r²SCAN+rVV10 predicts that the band of the symmetric C-H stretch of CH2 bonded to C and O (3 modes per cell) at the reacting site after the step O-H* + Hf(OEt)4 → O-Hf(OEt)3* + EtOH on α-cristobalite SiO2(101) with 4.9 single silanols per nm² (1.6 nm² cell) (remark: the product may have lower forms) has a mean internuclear distance r of the bonds taking part in the stretch of 1.098 Å and a bond-parallel Cartesian force constant k∥ between the two bonded atoms of 28.3 eV/Å².
DFT-PBEsol predicts that the band of the O-H stretch of OH bonded to Ga (one mode per cell) at the reacting site after the step O-H* + AlMe3 → O-AlMe2* + CH4 on InGaZnO4 (amorphous, surface OH: 6.9 nm⁻²) (supercell cross-section 1.2 nm²) (remark: one small patch, and a learned potential made the glass; the product may have lower forms) has a mean internuclear distance r of the bonds taking part in the stretch of 0.973 Å.